First-principles data

C₂₈H₂₂CuN₈O₆ (space group P1̄, No. 2)
functional: r2SCAN+rVV10
net magnetic moment: 0.02 μB per atom